Q: What does hybrid DFT (HSE06) give for CdCu₂GeSe₂S₂ [P1]?
A: The calculated band gap is 1.36 eV.

Q: What does hybrid DFT (HSE06) give for AlInBaTe₄ [P4/nbm]?
A: The calculated band gap is 1.68 eV.

Task: estimate the DFT (LDA) result for baria [P6₃/mmc] (at 2 GPa).
Answer: calculated band gap 2.02 eV
In experiments on BaO (rocksalt, Fm-3m) at ambient pressure, the band gap is 4.0 eV.

Q: What does hybrid DFT (HSE06) give for Cs2NaAlH6 [Fm-3m]?
A: The calculated band gap is 3.16 eV.

Q: What does hybrid DFT (HSE06) give for ordered In₀.₆Al₀.₄As [R3m] (+3% uniaxial strain along [0001])?
A: The calculated band gap is 0.75 eV.

Task: estimate the hybrid DFT (HSE06) result for Sr₂CaBr₆ [R3̄m].
Answer: calculated band gap 5.56 eV

Task: estimate the r2SCAN-L result for ordered Ba₀.₅Ca₀.₅Si₂ [P3̄m1].
Answer: calculated band gap 0.00 eV

Q: What does DSH give for AgZn3InS5 [P1] (at 3 GPa)?
A: The calculated band gap is 3.09 eV.

Task: estimate the hybrid DFT (HSE06) result for AgCu₃Nb₆ [Amm2] (-0.75% biaxial strain in the (010) plane).
Answer: calculated band gap 0.00 eV

Task: estimate the DFT (LDA) result for AlIrHfMg [F4̄3m].
Answer: calculated band gap 0.96 eV

Task: estimate the hybrid DFT (HSE06) result for AlGeSb [P3̄m1] (on the lattice of GaGeSb).
Answer: calculated band gap 0.00 eV

Q: What does hybrid DFT (HSE06) give for TlRbO₂ [R3m] (on the lattice of KTlO2)?
A: The calculated band gap is 2.34 eV.

Task: estimate the DFT (LDA) result for Pd₂RuFeTi₈ [I4/mmm].
Answer: calculated band gap 0.00 eV

Task: estimate the MN12-SX result for CoNb₃ [Pm3̄n].
Answer: calculated band gap 0.00 eV

Q: What does optB88-vdW give for CaIr2C2 [Fddd]?
A: The calculated band gap is 0.00 eV.

Q: What does HSEsol give for AlBN₂ [Pm] (+1.5% biaxial strain in the (100) plane)?
A: The calculated band gap is 2.54 eV.

Q: What does DFT (LDA) give for Sb₃AlNAs₃ [Cm]?
A: The calculated band gap is 0.00 eV.

Q: What does HSE06+D3(BJ) give for PtZrS₃Te [P3m1]?
A: The calculated band gap is 0.27 eV.

Q: What does r2SCANh give for ordered In₀.₂₅Al₀.₇₅N [P3m1] (+3% uniaxial strain along [0001], other dimensions held)?
A: The calculated band gap is 2.20 eV.

Task: estimate the hybrid DFT (HSE06) result for Rb₂Cs₄PAs [P6̄m2].
Answer: calculated band gap 0.48 eV

Task: estimate the hybrid DFT (HSE06) result for CdRhNiTl [F-43m].
Answer: calculated band gap 0.00 eV

Task: estimate the optB86b-vdW result for tungsten monocarbide [P2₁/m].
Answer: calculated band gap 0.00 eV
In experiments on WC (P-6m2), the band gap is 0 eV (a metal, no gap).

Task: estimate the DFT (r2SCAN) result for Zr5Ta [P-62m].
Answer: calculated band gap 0.00 eV

Q: What does hybrid DFT (HSE06) give for Ga₂Fe₂Rh₃Co [Fmmm]?
A: The calculated band gap is 0.00 eV.

Q: What does DFT (r2SCAN) give for 2H-NbSe2 [P63/mmc] (+1.5% shear strain between [1-100] and [0001])?
A: The calculated band gap is 0.00 eV.
When unstrained NbSe2 (2H, P63/mmc) is measured, the band gap is 0 eV (a metal, no gap).

Task: estimate the rev-vdW-DF2 result for 2H-stannic sulfide (-3% biaxial strain in the (0001) plane).
Answer: calculated band gap 1.22 eV
When unstrained SnS2 (2H, P-3m1) is measured, the band gap is 2.2 eV (indirect).

Task: estimate the optPBE-vdW result for RhBaAsO₆ [P312].
Answer: calculated band gap 0.00 eV

Q: What does DFT (LDA) give for Ga₅N₂As₂Sb [R3m] (+1% biaxial strain in the (0001) plane)?
A: The calculated band gap is 0.00 eV.

Task: estimate the r2SCAN+D3(BJ)-ATM result for Hf2TaSe4Te2 [P3m1] (+1% uniaxial strain along [1-100], other dimensions held).
Answer: calculated band gap 0.00 eV

Task: estimate the hybrid DFT (HSE06) result for SnCdF₆ [Fm3̄m].
Answer: calculated band gap 5.95 eV

Task: estimate the optB88-vdW result for AlTi₃Co₄ [Im3̄m].
Answer: calculated band gap 0.00 eV

Q: What does HSE12s+SOC give for PtRb₂S₂ [Immm]?
A: The calculated band gap is 2.55 eV.